Computed values

low-density amorphous structure of InGaZnO4 at 4.75 grams per cubic centimetre, O atom (neighbours Ga at 1.80 Å (which has 4 O), Ga at 1.86 Å (4 O), Ga at 2.27 Å (4 O); 2.59 Å from the defect) at an O vacancy (charge 0; the missing O was bonded to 2 In and 1 Ga; nearest metals Ga at 1.4 Å, In at 2.0 Å, In at 2.0 Å, Ga at 3.1 Å and Zn at 3.1 Å), convolved with a 1 eV broadening function, energies calibrated on the observed peak of ZnO | r²SCAN with half a core hole (remark: such values missed their lab check; a learned potential made the glass) | O K-edge absorption threshold (taken at a cross-section of 0.25 Mb): 531.56 eV | centroid energy of the O K-edge absorption spectrum between 528 and 548 eV: 538.59 eV | position of the 1st of 2 absorption peaks at the O K edge: 534.2 eV | O K-edge XAS peak position (peak 2 of 2): 537.5 eV
amorphous 3:2:1 indium-gallium-zinc oxide, O atom (neighbours Ga at 1.90 Å (which has 4 O), Ga at 1.93 Å (4 O), Ga at 2.21 Å (5 O), In at 2.22 Å (6 O)), pristine, quenched model 4, 1 eV broadening, energies calibrated against the measured ZnO peak | LAK with a full core hole on r²SCAN geometries (remark: such values missed their lab check; a learned potential made the glass) | O K-edge absorption threshold (taken at a cross-section of 0.25 Mb): 532.61 eV | centroid energy of the O K-edge absorption spectrum between 528 and 548 eV: 538.64 eV | position of the 1st of 2 absorption peaks at the O K edge: 534.6 eV | O K-edge XAS peak position (peak 2 of 2): 541.0 eV
amorphous In-Ga oxide (In:Ga = 1:2), O atom (neighbours Ga at 1.86 Å (which has 4 O), Ga at 1.87 Å (4 O), In at 2.10 Å (4 O)), defect-free, quenched sample 7, 1 eV broadening, energy scale calibrated to ZnO's measured peak | LAK with a full core hole on r²SCAN geometries (remark: such values missed their lab check; a learned potential made the glass) | O K-edge absorption threshold (taken at a cross-section of 0.25 Mb): 532.22 eV | centroid energy of the O K-edge absorption spectrum between 528 and 548 eV: 538.22 eV | position of the 1st of 3 absorption peaks at the O K edge: 535.7 eV | O K-edge XAS peak position (peak 2 of 3): 537.7 eV | O K-edge XAS peak energy E_peak (3rd of 3): 541.0 eV
amorphous In-Ga-Zn oxide (In:Ga:Zn = 2:3:1), O atom (of a hydroxyl; neighbours Ga at 1.86 Å (which has 4 O), In at 2.11 Å (6 O); H at 1.023 Å; 1.02 Å from the defect) at interstitial H (charge +1; as a hydroxyl; nearest metals Ga at 2.3 Å, In at 2.6 Å, In at 2.7 Å, In at 2.9 Å and In at 2.9 Å), 1 eV broadening, energy scale calibrated to ZnO's measured peak | r²SCAN with a full core hole (remark: such values missed their lab check; a learned potential made the glass) | O K-edge absorption threshold (taken at a cross-section of 0.25 Mb): 533.29 eV | centroid energy of the O K-edge absorption spectrum between 528 and 548 eV: 539.76 eV | position of the 1st of 3 absorption peaks at the O K edge: 534.5 eV | O K-edge XAS peak position (peak 2 of 3): 537.3 eV | O K-edge XAS peak energy E_peak (3rd of 3): 540.3 eV